Calculated properties

low-density amorphous structure of InGaZnO$_4$ at 5.53 grams per cubic centimetre, O atom (bonded to 1 In and 2 Ga; 3.78 Å from the defect) at interstitial H (charge -1; as a hydroxyl; nearest metals In at 2.5 Å, In at 2.7 Å, Zn at 2.7 Å, In at 2.7 Å and In at 2.9 Å) / r2SCAN meta-GGA (remark: such values missed their lab check; a learned potential made the glass; metals trap two of the electrons, and in HSE06 such forms are almost never as stable as charge +1; includes a lasting rearrangement of the glass) / quadrupole coupling C_Q of ¹⁷O 5.44 MHz / field-gradient asymmetry η 0.79